First-principles data

Compound & Symmetry & Theory & Result & experimental value \\
\hline
orthorhombic Ge & Cmcm & GFN1-xTB (tight binding) & VRH shear modulus G 25.87 GPa; isotropic Young's modulus in the Voigt–Reuss–Hill (VRH) scheme 68.01 GPa; E − E(diamond structure) 66.69 meV per atom & Ge (Fd-3m): shear modulus = 55.7 GPa (isotropic average), Young's modulus = 130 GPa \\
InAlSb2 & P-4m2 & MACE-MPA-0+D3(BJ) (machine-learned potential) & VRH shear modulus G 20.35 GPa; isotropic Young's modulus in the Voigt–Reuss–Hill (VRH) scheme 53.96 GPa; c11 85.51 GPa; c12 25.85 GPa; c13 43.72 GPa; c33 66.96 GPa & - \\